Q: What does DD-PBE0 on HSE06 geometries give for the B_Si-Zn_Si complex in elemental silicon (Si) (charge 0, spin 1/2, about Cs symmetry, nucleus: B with 3 Si at 2.04 Å, part of the defect, 4.29 Å from the atom with the most spin) (remark: the ground state is unsure; probably depends on the cell's size)?
A: The ¹¹B Fermi contact term A_iso is 0.10 MHz, the ¹¹B anisotropic hyperfine constant b (A∥ = a + 2b) is -0.70 MHz, the ¹¹B quadrupolar coupling constant CQ is 3.52 MHz and the Voronoi atomic spin population ρ is 0.011 electrons.

Task: estimate the DD-PBE0 on HSE06 geometries result for the V_B-V_N complex in zinc-blende boron nitride (charge -1, spin 1/2, about Cs symmetry, nucleus: B with 4 N at 1.51 to 1.59 Å, 1.51 Å from the atom with the most spin).
Answer: ¹¹B Fermi contact term A_iso -17.8 MHz, ¹¹B anisotropic hyperfine constant b (A∥ = a + 2b) 2.59 MHz, ¹¹B quadrupolar coupling constant CQ 0.48 MHz and Voronoi atomic spin population ρ -0.007 electrons

Q: What does r2SCAN on HSE06 geometries give for the As_Si-B_Si complex in low quartz (silicon dioxide) (charge +1, spin 1/2, about C1 symmetry, nucleus: B with 4 O at 1.38 to 1.51 Å, part of the defect, 1.49 Å from the atom with the most spin) (remark: HSE06, which gave the structure, may spread the hole too far; in a test radical the isotropic part was over 25% off the all-electron value)?
A: The ¹¹B Fermi contact term A_iso is -20.3 MHz and the ¹¹B anisotropic hyperfine constant b (A∥ = a + 2b) is -2.28 MHz.

Task: estimate the DD-PBE0 on HSE06 geometries result for B on C's site in 3C-SiC in F-43m (3C polytype, charge 0, spin 1/2, about C1 symmetry, nucleus: B with 4 Si at 1.92 to 2.02 Å, part of the defect and with the most spin).
Answer: ¹¹B Fermi contact term A_iso 8.71 MHz, ¹¹B anisotropic hyperfine constant b (A∥ = a + 2b) 21.7 MHz, ¹¹B quadrupolar coupling constant CQ 2.12 MHz and Voronoi atomic spin population ρ 0.308 electrons